Calculated properties

- O2* dissociation to 2 O* on Rh(111) + 1.9 MeCp/nm², lateral cell area: 1.57 nm²: rev-vdW-DF2 d(O–O) at the saddle point for the bond being cleaved 1.65 Å, rigid-slab imaginary frequency at the first-order saddle point, given as a positive number 393 1/cm, net QTAIM charge on the adsorbate in the transition state -0.97 e, ZPVE correction to the forward barrier height -0.03 eV